First-principles data

formula	symmetry	case	functional	strain energy [meV per atom]	σ_uniaxial (tensile > 0) [GPa]
Sr2ZrTiO6	Fm-3m	+3% uniaxial strain along [111]	PET-OMat-S (machine-learned potential)	7.410	5.807